Calculated properties

With GGA-PBEsol, we obtain for SnBiF (P-6m2) (on the lattice of SnSbF) a density of states within about 0.2 eV of the Fermi level of 0.451 states/eV per atom and a mean Fermi velocity of 7.512 10⁵ m/s. Calculations on BaNi2GeSn (I4mm) (+1% uniaxial strain along [110]) with GGA-PBE yield a density of states within about 0.2 eV of the Fermi level of 0.670 states/eV per atom, an energy relative to the unstrained cell of 0.148 meV/atom and a uniaxial stress, positive in tension of 0.311 GPa. Calculations on BFN (Ba2FeNbO6) (P4/mmm) ((001) plane strained biaxially by -0.75%) with GGA-PBE yield a density of states within about 0.2 eV of the Fermi level of 0.239 states/eV per atom, a spin polarisation near the Fermi level of -44.81 % and a largest spin moment on one atom of 3.457 μB. Calculations on A15 GeMo3 with SCAN yield a density of states within about 0.2 eV of the Fermi level of 0.487 states/eV per atom. Calculations on AgZn (P4/mmm) with GGA-PBE yield a density of states within about 0.2 eV of the Fermi level of 0.253 states/eV per atom and a mean Fermi velocity of 14.12 10⁵ m/s. With DFT-LDA, we obtain for Ta2Zr2CN3 (P4/mmm) (at 8 GPa) a density of states within about 0.2 eV of the Fermi level of 0.353 states/eV per atom. Calculations on a 2D sheet of HfSe5TeTi2 with rev-vdW-DF2 yield a density of states within about 0.2 eV of the Fermi level of 0.284 states/eV per atom. Calculations on Ag2SeS (R-3m) with PBE+D3 yield a density of states within about 0.2 eV of the Fermi level of 0.518 states/eV per atom and a mean Fermi velocity of 6.927 10⁵ m/s. Calculations on InNi2 (P6_3/mmc) (in the Cu2In lattice) with GGA-PBEsol yield a density of states within about 0.2 eV of the Fermi level of 0.805 states/eV per atom and a largest spin moment on one atom of 0.000 μB. With GGA-PBEsol, we obtain for Zr3VC4 (Pm-3m) (+2% biaxial strain in the (110) plane, other dimensions held) a density of states within about 0.2 eV of the Fermi level of 0.358 states/eV per atom, an energy relative to the unstrained cell of 16.54 meV/atom and a mean in-plane stress, positive in tension of 10.97 GPa. Calculations on Y2GaP3 (P-6m2) with r2SCAN meta-GGA (remark: doubtful) yield a density of states within about 0.2 eV of the Fermi level of 0.232 states/eV per atom. Calculations on Pt2CuAl (P4/mmm) (+3% uniaxial strain along [110]) with GGA-PBE yield a density of states within about 0.2 eV of the Fermi level of 0.184 states/eV per atom, a mean Fermi velocity of 5.941 10⁵ m/s, an energy relative to the unstrained cell of 7.307 meV/atom and a uniaxial stress, positive in tension of 5.640 GPa.